LuNiFeO4 in R3m ((0001)-plane biaxial strain: +1.2%) was studied in DFT (PBE) (remark: doubtful), where its magnetic moment equals 0.7 μB per atom.

Within optB86b-vdW, Mn3Al in I4/mmm ((001)-plane biaxial strain: +2%) is found to have a density of states within about 0.2 eV of the Fermi energy of 0.979 states/eV per atom, an average vF of 2.440 10⁵ m/s, a spin polarization ratio near the Fermi energy of -53.24 %, a largest local magnetic moment (spin contribution) of 2.546 μB, an E_strain of 3.106 meV/atom and an average in-plane stress (tensile positive) of 1.996 GPa.

Within MACE-MPA-0 (machine-learned potential), WZrSSe3 in P3m1 (remark: doubtful: it includes the strain energy of another functional's geometry) is found to have an E_form of -0.9 eV per atom.

Within PBE0@PBE, MgZnSn2O6 in R3 (+0.75% biaxial strain in the (0001) plane) is found to have a calculated bandgap of 4.4 eV.

Within PBE+D3(BJ), In4TeSe2S in P3m1 (P3m1 order with 12% unlike pairs) is found to have an E_form of -0.4 eV per atom.

GeSiO3 in R-3 was studied in DFT-LDA, where its atomic volume equals 12 Å^3/atom.

Within DFT (PBEsol), Hf2NbO6 in P-3m1 is found to have a density of states within about 0.2 eV of the Fermi energy of 0.683 states/eV per atom.

SnGe3Si2N8 in Pm (uniaxial [100] strain of +2.4%) was studied in PBE+D3(BJ) (remark: doubtful), where its hole conductivity effective mass (directional harmonic mean) equals 1.775 m_0.

NaInCl4 (sodium tetrachloroindate) in R-3m was studied in DFT (PBEsol), where its electron effective mass m* equals 0.43 m_0.

Within PET-MAD-S 1.6 (machine-learned potential), B2PSb in P3m1 is found to have an E_form of 0.1 eV per atom.

Ta3WC2N2 in Cm (+2.4% biaxial strain in the (100) plane) was studied in DFT (PBE), where its density of states within about 0.2 eV of the Fermi energy equals 0.417 states/eV per atom, its E_strain equals 28.61 meV/atom and its average in-plane stress (tensile positive) equals 16.68 GPa.

Within DFT (PBEsol), MgCoGeO4 in Imma ((010)-plane biaxial strain: +0.5%) is found to have an atomic volume of 10 Å^3/atom.